Formula & Space group & Case & Functional & Remark & Result \\
\hline
FeIr2 & P21/m & - & vdW-DF2 & - & density of states within about 0.4 eV of the Fermi level 1.026 states/eV per atom; largest spin moment on one atom 2.394 μB \\
CaAg2TeSe4 & Imma & neutral Ag vacancy (site 2 of 2), 32-atom cell & r²SCAN & - & density of states within about 0.4 eV of the Fermi level 0.479 states/eV per atom \\
Cr$_{2}$WV & P4/mmm & point defect Hf$_\text{W}$, 1 out of 8 & TASK & doubtful: the average over energy may be far from the value at the Fermi level itself, and can even change the other way & density of states within about 0.4 eV of the Fermi level 0.647 states/eV per atom \\
Sn$_{3}$Y$_{10}$As$_{3}$ & P$\bar{6}$2m & neutral point defect H$_\text{i}$, 32-atom simulation cell & HSE06 & - & density of states within about 0.4 eV of the Fermi level 0.538 states/eV per atom \\
Ti$_{2}$Hf$_{2}$SSe$_{7}$ & P3m1 & neutral point defect Ti$_\text{Hf}$ (next to 3 S and 3 Se), 36-atom simulation cell & HISS & - & density of states within about 0.4 eV of the Fermi level 0.022 states/eV per atom \\
Al$_{3}$Mo$_{4}$ & I4/mmm & neutral point defect V$_\text{Al}$ (next to 4 Al and 10 Mo), 35-atom simulation cell & PBEsol & - & density of states within about 0.4 eV of the Fermi level 0.584 states/eV per atom \\
GaPt$_{6}$Ti & P4/mmm & - & r²SCAN & - & density of states within about 0.4 eV of the Fermi level 0.475 states/eV per atom \\
AgPd$_{14}$Sc & P4/mmm & neutral point defect O$_\text{i}$, 32-atom simulation cell & r2SCAN+D3(BJ) & - & density of states within about 0.4 eV of the Fermi level 1.056 states/eV per atom \\